YCo3GeB [P6/mmm] by DFT (r2SCAN) -> average Bader volume of Y 14.0 Å3, average Bader volume of Co 12.5 Å3, average Bader volume of Ge 15.1 Å3, average Bader volume of B 8.0 Å3
RuRh3Al4 [Pmmm] by DFT (r2SCAN) -> average Bader volume of Ru 22.2 Å3, average Bader volume of Rh 21.2 Å3, average Bader volume of Al 4.9 Å3
barium hexafluorosilicate (BaSiF6) [R-3m] by DFT (r2SCAN) -> average Bader volume of Ba 24.7 Å3, average Bader volume of Si 2.3 Å3, average Bader volume of F 13.3 Å3
W2Rh [I4/mmm] by DFT (r2SCAN) -> average Bader volume of W 15.1 Å3, average Bader volume of Rh 15.2 Å3